We ran RPBE on rescaled r2SCAN geometries on O at an interstitial site in WN (tungsten mononitride) [Pm-3m] (most stable site, O takes a site of N and pushes that atom out, O next to 4 W, host N displaced off the lattice sites, O taken from H2O with release of H2) (remark: not checked against measurements; the lowest interstitial has a host atom off its site, which may take a high barrier to reach; in the undisturbed crystal it would dissolve less, bind to vacancies much more strongly and perhaps move faster) and found that its solution energy E$_{sol}$ excluding zero-point energy is 1.07 eV and its solution energy including r2SCAN zero-point energy is 0.87 eV. We ran PBEsol on rescaled r2SCAN geometries on O at an interstitial site in Re (rhenium) [P6$_{3}$/mmc] (most stable site, O next to 4 Re, O taken from H2O with release of H2) (remark: the same calculation in r2SCAN missed its lab check on heats of solution) and found that its solution energy E$_{sol}$ excluding zero-point energy is 2.73 eV and its solution energy including r2SCAN zero-point energy is 2.56 eV.